Calculated properties

## ordered ZrTe2.5S0.5 (Pm)
rMS-RPBEl results
remark: doubtful: it includes the strain energy of another functional's geometry
mixing energy relative to ZrS3 and ZrTe3 in the P21/m structure: 22.10 meV atom⁻¹